Simulation summary

Formula & Space group & Case & Functional & Remark & Result \\
\hline
Ge & - & migration of the Sb interstitial, path: the lowest for long-range travel, charge +1 & HSE06 hybrid DFT & - & activation energy for migration 0.89 eV \\
AlTa$_{2}$C & P6$_{3}$/mmc, No. 194 & Al vacancy (V$_{Al}$) diffusion, diffusion of a constituent element & HSE06 on r²SCAN geometries & not checked against measurements; a hybrid on so coarse a k-mesh is unreliable in a metal; activation energies built on it missed their lab check & E$_{m}$ in the (001) plane 0.68 eV \\
Ti$_{5}$Si$_{3}$ & P6$_{3}$/mcm, No. 193 & migration of the Na interstitial & PBEsol on r²SCAN geometries & not checked against measurements & migration energy along [001] 0.66 eV; upper-bound activation energy for migration in three dimensions 4.17 eV; solution energy at the highest saddle point, relative to bulk Na 4.31 eV \\
ZnO & - & Li–vacancy pair moving on the Zn sublattice, path: the lowest for long-range travel within one plane, charge -3 & r2SCAN meta-GGA & the pair may not be bound; a loosely converged saddle; not checked against measurements & activation energy for migration 1.05 eV \\
diffusion of the Si self-interstitial along the (211) twin boundary in C11b WSi2 & - & - & RPBE & not checked against measurements & migration energy along [1$\bar{2}$0] 0.93 eV; migration energy along [21$\bar{5}$] 0.93 eV; lowest activation energy for migration along the boundary minus that in the bulk 0.53 eV; migration barrier in the easiest direction minus the bulk's, plus the segregation energy -3.69 eV \\
baddeleyite (ZrO$_{2}$) & - & Ge–vacancy pair moving on the Zr sublattice, path: the lowest for long-range travel along one line, charge -4 & r2SCAN meta-GGA & not checked against measurements & activation energy for migration 2.60 eV \\
anatase (TiO$_{2}$) & - & W–vacancy pair moving on the Ti sublattice, path: the lowest for long-range travel along one line, charge -2 & DFT (PBEsol) & not checked against measurements & activation energy for migration 2.55 eV; pressure derivative of the migration barrier, dE_m/dP 1.6 Å³; dE_m/dε for in-plane biaxial strain, (001) plane (ε > 0 in tension) 227 meV/%; lowest (signed) strain coefficient of the migration energy among orientations, under uniaxial tension along [100] 68 meV/%; max. dE_m/dε over orientations (uniaxial stress ∥ [100], tensile ε > 0) 120 meV/% \\
Mo$_{2}$C & Pbcn, No. 60 & Al diffusing by the vacancy mechanism, replacing molybdenum, paired with a molybdenum vacancy, with a < c < b & PBEsol on r²SCAN geometries & not checked against measurements; activation energies built on it missed their lab check & migration energy along [101] 2.73 eV; upper-bound migration barrier for diffusion in the (010) plane 2.75 eV; upper-bound activation energy for migration in three dimensions 2.83 eV; highest saddle-point energy for solute jumps, relative to the most stable solute–vacancy pair 2.64 eV \\
diffusion of the Si vacancy along the (113) twin boundary in C54 TiSi2 & - & with a the shortest axis and c the longest & DFT (PBEsol) & not checked against measurements & migration energy along [1$\bar{1}$0] 0.32 eV; activation energy for in-plane migration normal to [1$\bar{1}$0] 0.89 eV; lowest activation energy for migration along the boundary minus that in the bulk -0.16 eV; migration barrier in the easiest direction minus the bulk's, plus the segregation energy -2.06 eV \\
HfN & Fm$\bar{3}$m, No. 225 & Au diffusing by the vacancy mechanism, substituting for N, as a complex with a vacant N site & r2SCAN meta-GGA & not checked against measurements; activation energies built on it missed their lab check & migration energy for three-dimensional diffusion 3.46 eV; highest saddle-point energy for solute jumps, relative to the most stable solute–vacancy pair 3.46 eV \\
4H-SiC & - & migration of the Ti interstitial, path: the lowest for long-range travel within one plane, charge +2 & r2SCAN meta-GGA & not checked against measurements & activation energy for migration 3.05 eV; pressure derivative of the migration barrier, dE_m/dP 3.2 Å³ \\
HfSi & Pnma, No. 62 & substitutional Hf on the Si sublattice paired with a single Si vacancy & DFT (PBEsol) & the same calculation in r2SCAN missed its lab check on diffusion in compounds & migration barrier along the a axis 3.54 eV; Q$_{a}$ (E$_{f}$ + E$_{m}$), stoichiometric crystal at 300 °C 9.63 eV; migration energy along the b axis 1.91 eV; activation energy Q for diffusion ∥ b, defect formation energy plus migration barrier, stoichiometric compound at 300 °C 7.99 eV; c-axis migration barrier 3.54 eV; activation energy for diffusion along c (formation + migration), stoichiometric crystal at 300 °C 9.63 eV \\